First-principles data

According to r²SCAN, Al3O3N in Pnma has a mean Bader charge (Al) of 2.56 e, a mean Bader charge (O) of -1.75 e and a mean Bader charge (N) of -2.42 e. According to r²SCAN, Na4CrRh3S8 in R-3m has a mean Bader charge (Na) of 0.86 e, a mean Bader charge (Cr) of 1.41 e, a mean Bader charge (Rh) of 0.63 e and a mean Bader charge (S) of -0.84 e. At the r²SCAN level, Y3Pd2CuAl3 in P-62m shows a mean Bader charge (Y) of 1.64 e, a mean Bader charge (Pd) of -1.97 e, a mean Bader charge (Cu) of -2.31 e and a mean Bader charge (Al) of 0.44 e. According to r²SCAN, PdCu2Zn8 in Imm2 has a mean Bader charge (Pd) of -0.70 e, a mean Bader charge (Cu) of -0.23 e and a mean Bader charge (Zn) of 0.14 e. At the r²SCAN level, Ti5Nb2Mo5 in C2/m shows a mean Bader charge (Ti) of 1.03 e, a mean Bader charge (Nb) of 0.15 e and a mean Bader charge (Mo) of -1.09 e. At the r²SCAN level, Zr2Ga3 in Fdd2 shows a mean Bader charge (Zr) of 1.26 e and a mean Bader charge (Ga) of -0.84 e. At the r²SCAN level, RbCeVO5 in C2/c shows a mean Bader charge (Rb) of 0.87 e, a mean Bader charge (Ce) of 2.43 e, a mean Bader charge (V) of 2.27 e and a mean Bader charge (O) of -1.11 e. At the r²SCAN level, Ti5Al3 in Cmmm shows a mean Bader charge (Ti) of 0.56 e and a mean Bader charge (Al) of -0.93 e. At the r2SCAN+U level, Rb2TlFeO4 in I-4 shows a mean Bader charge (Rb) of 0.85 e, a mean Bader charge (Tl) of 1.43 e, a mean Bader charge (Fe) of 1.78 e and a mean Bader charge (O) of -1.23 e. At the r2SCAN+rVV10 level, C8H16CuIN4S2 in C2/c shows a mean Bader charge (N) of -1.26 e, a mean Bader charge (H) of 0.10 e, a mean Bader charge (Cu) of 0.40 e, a mean Bader charge (C) of 0.47 e, a mean Bader charge (S) of -0.10 e and a mean Bader charge (I) of -0.56 e. According to r2SCAN+rVV10, Rb2NaBP2 in C2/m has a mean Bader charge (Rb) of 0.77 e, a mean Bader charge (Na) of 0.81 e, a mean Bader charge (B) of -1.08 e and a mean Bader charge (P) of -0.64 e. According to r2SCAN+rVV10, BaHgPaCl6 in P-31c has a mean Bader charge (Ba) of 1.65 e, a mean Bader charge (Hg) of 0.03 e, a mean Bader charge (Pa) of 2.49 e and a mean Bader charge (Cl) of -0.69 e. According to r2SCAN+rVV10, SrBiSb in P21/m has a mean Bader charge (Sr) of 1.37 e, a mean Bader charge (Bi) of -0.53 e and a mean Bader charge (Sb) of -0.84 e. According to r2SCAN+U, K2AgFeF6 in Fm-3m has a mean Bader charge (K) of 0.91 e, a mean Bader charge (Ag) of 0.81 e, a mean Bader charge (Fe) of 2.10 e and a mean Bader charge (F) of -0.79 e. According to r²SCAN, Y3Ag2Al7 in R-3m has a mean Bader charge (Y) of 1.48 e, a mean Bader charge (Ag) of -1.54 e and a mean Bader charge (Al) of -0.20 e. At the r2SCAN+rVV10 level, AuSnS2 in R-3m shows a mean Bader charge (Au) of 0.16 e, a mean Bader charge (Sn) of 1.35 e and a mean Bader charge (S) of -0.75 e. At the r2SCAN+rVV10 level, ZrS2Br2 in P-1 shows a mean Bader charge (Zr) of 2.12 e, a mean Bader charge (S) of -0.46 e and a mean Bader charge (Br) of -0.60 e. According to r²SCAN, ScPd5Ga in P4/mmm has a mean Bader charge (Sc) of 1.67 e, a mean Bader charge (Pd) of -0.46 e and a mean Bader charge (Ga) of 0.63 e. According to r2SCAN+rVV10, KSnVTe4 in Pm has a mean Bader charge (K) of 0.80 e, a mean Bader charge (Sn) of 0.87 e, a mean Bader charge (V) of 1.20 e and a mean Bader charge (Te) of -0.72 e. According to r2SCAN+rVV10, ordered Hg0.5Zn0.5Se in Pnma has a mean Bader charge (Hg) of 0.44 e, a mean Bader charge (Zn) of 0.82 e and a mean Bader charge (Se) of -0.63 e. At the r²SCAN level, Ca2Pt4CuAl3 in P-4m2 shows a mean Bader charge (Ca) of 1.44 e, a mean Bader charge (Pt) of -2.14 e, a mean Bader charge (Cu) of 0.04 e and a mean Bader charge (Al) of 1.88 e. At the r²SCAN level, AsP2BrO8 in C2/m shows a mean Bader charge (As) of 3.10 e, a mean Bader charge (P) of 3.90 e, a mean Bader charge (Br) of 0.52 e and a mean Bader charge (O) of -1.43 e. According to r²SCAN, Au4Zn3 in Im-3m has a mean Bader charge (Au) of -0.48 e and a mean Bader charge (Zn) of 0.64 e. According to r²SCAN, La5Ag2Au5 in C2/m has a mean Bader charge (La) of 1.53 e, a mean Bader charge (Ag) of -0.60 e and a mean Bader charge (Au) of -1.29 e. According to r²SCAN, CsSbF6 in R-3 has a mean Bader charge (Cs) of 0.96 e, a mean Bader charge (Sb) of 3.40 e and a mean Bader charge (F) of -0.73 e. At the r2SCAN+U level, Mg14CoVO16 in Pmmm shows a mean Bader charge (Mg) of 1.74 e, a mean Bader charge (Co) of 1.31 e, a mean Bader charge (V) of 1.46 e and a mean Bader charge (O) of -1.70 e. At the r2SCAN+rVV10 level, Ca8AsP3Br4 in R-3m shows a mean Bader charge (Ca) of 1.46 e, a mean Bader charge (As) of -2.00 e, a mean Bader charge (P) of -2.04 e and a mean Bader charge (Br) of -0.88 e. At the r2SCAN+rVV10 level, C13H11IN2O4S in P-1 shows a mean Bader charge (C) of 0.02 e, a mean Bader charge (H) of 0.12 e, a mean Bader charge (O) of -0.94 e, a mean Bader charge (N) of -0.57 e, a mean Bader charge (S) of 3.19 e and a mean Bader charge (I) of 0.12 e. According to r²SCAN, Ni6Cu2N in Fm-3m has a mean Bader charge (Ni) of 0.17 e, a mean Bader charge (Cu) of 0.05 e and a mean Bader charge (N) of -1.12 e. According to r2SCAN+rVV10, ZnSb2F12 in P-1 has a mean Bader charge (Zn) of 1.58 e, a mean Bader charge (Sb) of 3.40 e and a mean Bader charge (F) of -0.70 e. According to r²SCAN, Ag2Zr3OF12 in R-3m has a mean Bader charge (Ag) of 0.85 e, a mean Bader charge (Zr) of 2.86 e, a mean Bader charge (O) of -1.28 e and a mean Bader charge (F) of -0.75 e. At the r²SCAN level, Li4InOsO6 in C2 shows a mean Bader charge (Li) of 0.91 e, a mean Bader charge (In) of 1.91 e, a mean Bader charge (Os) of 2.27 e and a mean Bader charge (O) of -1.30 e.